Simulation summary

CaP in Fm-3m, cubic | DFT (r2SCAN) (remark: the magnetic order is undecided) | maximum magnetic moment on an individual atom 0.38 μ_B | saturation magnetisation μ_0M_s 0.00 T | absolute DOS spin polarization at EF 0.00 % | magnetic energy difference ΔE = E_other − EFM (lowest-energy other order) -2 meV per magnetic atom
TmMn2O6 in P-31m, trigonal | DFT (r2SCAN) (remark: 4f moments left out) | maximum magnetic moment on an individual atom 2.30 μ_B | saturation magnetisation μ_0M_s 0.60 T | absolute DOS spin polarization at EF 100 % | magnetic energy difference ΔE = E_other − EFM (lowest-energy other order) 18 meV per magnetic atom
Mn3FeGe2 in Amm2, orthorhombic | DFT (r2SCAN) | maximum magnetic moment on an individual atom 3.62 μ_B | saturation magnetisation μ_0M_s 0.00 T | absolute DOS spin polarization at EF 0.00 % | magnetic energy difference ΔE = E_other − EFM (lowest-energy other order) -31 meV per magnetic atom
Sc6Al2O in Fm-3m, cubic | DFT (r2SCAN) (remark: the magnetic order is undecided) | maximum magnetic moment on an individual atom 0.14 μ_B | saturation magnetisation μ_0M_s 0.00 T | absolute DOS spin polarization at EF 0.00 % | magnetic energy difference ΔE = E_other − EFM (lowest-energy other order) -1 meV per magnetic atom
ScTi4Se8 in C2 | DFT (r2SCAN) | maximum magnetic moment on an individual atom 0.78 μ_B | saturation magnetisation μ_0M_s 0.00 T | absolute DOS spin polarization at EF 0.00 % | magnetic energy difference ΔE = E_other − EFM (lowest-energy other order) -17 meV per magnetic atom
A15 Ta3Au in Pm-3n | DFT (r2SCAN) (remark: the magnetic order is undecided) | maximum magnetic moment on an individual atom 0.07 μ_B | saturation magnetisation μ_0M_s 0.07 T | absolute DOS spin polarization at EF 2 % | magnetic energy difference ΔE = E_other − EFM (lowest-energy other order) 1 meV per magnetic atom
Mg8V5O16 in C2/m | DFT (r2SCAN) | maximum magnetic moment on an individual atom 1.55 μ_B | saturation magnetisation μ_0M_s 0.00 T | magnetic energy difference ΔE = E_other − EFM (lowest-energy other order) -38 meV per magnetic atom
La2ZnMnO6 in R-3, rhombohedral | DFT (r2SCAN) | maximum magnetic moment on an individual atom 2.50 μ_B | saturation magnetisation μ_0M_s 0.00 T | magnetic energy difference ΔE = E_other − EFM (lowest-energy other order) -4 meV per magnetic atom
GdCo2In in Pmma, orthorhombic | DFT (r2SCAN) | maximum magnetic moment on an individual atom 7.15 μ_B | saturation magnetisation μ_0M_s 0.00 T | absolute DOS spin polarization at EF 0.00 % | magnetic energy difference ΔE = E_other − EFM (lowest-energy other order) -31 meV per magnetic atom
Ba2AlV2F11 in P3_2, trigonal | r²SCAN+U | maximum magnetic moment on an individual atom 2.22 μ_B | saturation magnetisation μ_0M_s 0.00 T | magnetic energy difference ΔE = E_other − EFM (lowest-energy other order) -19 meV per magnetic atom
Hf2VFeAl2 in Amm2, orthorhombic | DFT (r2SCAN) | maximum magnetic moment on an individual atom 2.50 μ_B | saturation magnetisation μ_0M_s 0.19 T | absolute DOS spin polarization at EF 5 % | magnetic energy difference ΔE = E_other − EFM (lowest-energy other order) -10 meV per magnetic atom
CoCrO4 in Cmcm, orthorhombic | r²SCAN+U | maximum magnetic moment on an individual atom 2.58 μ_B | saturation magnetisation μ_0M_s 0.00 T | magnetic energy difference ΔE = E_other − EFM (lowest-energy other order) -6 meV per magnetic atom